Calculated properties

[MACE-MPA-0 (machine-learned potential)] Zr4AgCu (C2/m, No. 12): V/N = 21 Å3/atom
[DFT-PBEsol] Ti4WN5 (Immm, No. 71): density ρ = 7.842 g/cm³, mean distance to the closest neighbouring atom = 2.099 Å, a-axis length = 2.977 Å, unit cell dimension b = 4.214 Å, c-axis length = 15.03 Å, ⟨d⟩ from the W site to its 6 NNs = 2.135 Å